{"compound": "YScSi2O7", "space_group": "C2", "system": "+2% biaxial strain in the (001) plane", "method": "CHGNet 0.3.0 (machine-learned potential)", "ΔE vs. the undeformed cell [meV atom⁻¹]": 5.339, "average of the two in-plane principal stresses (tension taken as positive) [GPa]": 3.277}
{"compound": "CaGa4O7", "space_group": "C2/c", "system": "+2% biaxial strain in the (001) plane", "method": "PBE", "longest Ca bond length in the first coordination shell [Å]": 2.474, "lattice strain Δd/d0 of the (001) planes [%]": -1.626}